HfPdNiAl (P-3m1)
functional: MGGAC
density of states within about 0.4 eV of the Fermi energy: 0.496 states/eV per atom